| compound | symmetry | system | theory | remark | result |
|---|---|---|---|---|---|
| TaON (tantalum oxynitride) | C2/m, No. 12 | Nd$_\text{Ta}$ defect, Wyckoff position 4i (0.1, 0, 0.21) | r²SCAN with HSE06 band edges | - | non-4f unpaired-electron count for net charge +1 1; non-4f unpaired-electron count for net charge 0 0.00; non-4f unpaired-electron count for net charge -2 0.00 |
| Ag2VO2(AsO4) | P-1 | Gd on Ag's site, site 2i at 0.11 0.39 0.21 | r²SCAN with HSE06 band edges | further charges may be stable | non-4f unpaired-electron count for net charge +2 0.00; non-4f unpaired-electron count for net charge +1 1 |